Calculated properties

Formula; System; Theory; Remark; Result
EBCHDRu/O3 thermal ALD process for Ru on Ru(10-11); doses: 10 Pa for 2 s then 100 Pa for 10 s, with 5 s purges, PhEt: ethylbenzene, chd: 1,3-cyclohexadiene; a mean-field microkinetic model on rev-vdW-DF2 (worse than guessing on published processes); "this model missed its lab check; the model has no sink for the precursor's carbon, so any that stays limits growth; saturation is unsure, as dense layers rebuild the surface; no growth of Ru, with solid RuO2 favoured; that may be false, as this functional puts deposition too far uphill"; net Ru growth per cycle (100 °C) 0.00 atoms/nm²
thermal ALD of RuSi on Ru/Si-terminated CsCl-type RuSi(110) from Ru(Me-amd)2(CO)2, then SiH3N(CH3)2; doses: 10 Pa for 2 s then 100 Pa for 10 s, with 5 s purges, Me-amd: N,N'-dimethylacetamidinate; a mean-field microkinetic model on r²SCAN+rVV10//rev-vdW-DF2 (worse than guessing on published processes); "this model missed its lab check; growth from the precursor alone may be false; the model has no sink for the precursor's carbon, so any that stays limits growth; no growth of RuSi, with solid C favoured; that may be false, as this functional puts deposition too far uphill"; "net Ru growth per cycle (300 °C) 0.065 atoms/nm²; net Si growth per cycle (300 °C) 0.098 atoms/nm²"